{"compound": "reaction Si2H6* → SiH3SiH2* + H* on Ru/Si-terminated CsCl-type RuSi(110) with 3.1 PF3 per nm² preadsorbed", "system": "0.97 nm² cell", "method": "rev-vdW-DF2", "TS Si···H distance (bond cleavage) [Å]": 3.59, "modulus of the imaginary harmonic frequency of the transition structure on a rigid slab [1/cm]": 227, "Bader charge on the adsorbate in the transition state (net) [e]": 0.16, "ΔZPE‡ (forward) [eV]": -0.05}
{"compound": "a shorted capacitor of wurtzite Al0.67Sc0.33N (0001) between Ti-ended TiN(111) electrodes", "system": "8 cation planes thick, ordered alloy with zigzag chains of the rarer cation, rock-salt TiN strained to fit the film, single domain, with Al in place of the metal of the electrode's first plane at its top interface", "method": "TASK on r2SCAN+rVV10 geometries", "remark": "not checked against measurements; the electrode is strained by up to 5.6%; an interface reacted", "up-minus-down polarization difference in n-type SBH, averaged over both electrodes [eV]": 0.02}
{"compound": "a shorted capacitor of tetragonal (P4mm) KNbO3 (001) between Pt(001) electrodes", "system": "16 cation planes thick, ending in NbO2 below and KO above, fcc Pt strained to fit the film, abrupt single-domain model, polarized toward the top interface, reached by spontaneous reversal from the opposite polarity", "method": "PBEsol on r2SCAN+rVV10 geometries", "remark": "not checked against measurements; a band edge is near the Fermi level in r2SCAN+rVV10, so carriers may spill into the film", "out-of-plane internal field E_int in the film (positive if parallel to the polarization) [MV/cm]": 0.0}
{"compound": "HfZrO4", "space_group": "Pc, no. 7", "system": "Mg–Si complex (Mg_Hf–Si_Hf), polar orthorhombic phase, Hf and Zr in alternate (001) planes, charge -1, spin 1/2, about C1 symmetry, nucleus: O with 2 Hf at 2.08 to 2.15 Å, 1 Zr at 2.20 Å and 1 O at 2.34 Å, 2.34 Å from the atom with the most spin", "method": "r2SCAN on HSE06 geometries", "remark": "this charge is never the stable one; in a test radical the isotropic part was over 25% off the all-electron value", "¹⁷O Fermi contact term [MHz]": -50.9, "A_dip(¹⁷O) (A∥ = A_iso + 2A_dip) [MHz]": -39.0}
{"compound": "cubic zinc-blende AlN with 8.33% of the cations substituted by Be and 8.33% by Ti", "system": "stress-free, one quasi-random Al40Be4Ti4N48 cell", "method": "DFT (r2SCAN)", "remark": "not checked against measurements", "a [Å]": 4.362}
{"compound": "Ni2Al3", "space_group": "P-3m1, no. 164", "system": "Os diffusing by the vacancy mechanism, on Al's site, paired with a vacancy of Al", "method": "DFT (r2SCAN)", "remark": "not checked against measurements; the host rearranges differently round the pair and the lone vacancy; in the lowest pair an atom of Ni has filled the Al vacancy and left its own site empty", "binding energy of the solute–vacancy pair (positive values mean binding) [eV]": 0.28}
{"compound": "monoclinic HfO2", "space_group": "P21/c", "system": "F on O's site next to S on O's site, charge 0, spin 1/2, on the O site with 3 Hf at a mean 2.08 Å and the O site with 3 Hf at a mean 2.08 Å, about C1 symmetry, nucleus: F with 3 Hf at 2.14 to 2.30 Å, part of the defect, 2.3 Å from the atom with the most spin", "method": "PBEsol on HSE06 geometries", "remark": "this charge is never the stable one; in a test radical the isotropic part was over 25% off the all-electron value", "a_iso(¹⁹F) [MHz]": 59.2, "anisotropic ¹⁹F hyperfine constant b (A∥ = a + 2b) [MHz]": 11.2}
{"compound": "the reaction RhCl(PF3)2* → Rh(PF3)2* + Cl* on Rh(111) precovered with 23.5 B per nm²", "system": "1.57 nm² cell", "method": "harmonic transition-state theory on RPBE//rev-vdW-DF2", "remark": "the surface itself rearranges; a bond is so stretched that an adsorbate may be little more than its pieces; the layer rearranges into a higher form than its reference, and a lower one may exist; it may split as it lands; the layer has a lower arrangement that the search missed; the search may have missed a lower arrangement of the layer; no saddle, and the path may rise further; may be too fast, as any rise to the separated fragments isn't counted", "log10(kf/s⁻¹) at 200 °C": 9.8, "log10(kf/s⁻¹) at 300 °C": 10.2, "log10(kf/s⁻¹) at 400 °C": 10.4}